DFT results

formula	case	method	avg. d(In–NH3) [Å]	average In–OH₂ bond length [Å]	number of solute–outer water hydrogen bonds with the solute as donor	number of hydrogen bonds accepted from outer-sphere water molecules
aqueous [In(NH3)2(H2O)4]³⁺	octahedral, singlet	B3LYP-D4/C-PCM with 12 explicit outer waters	2.215	2.243	11	3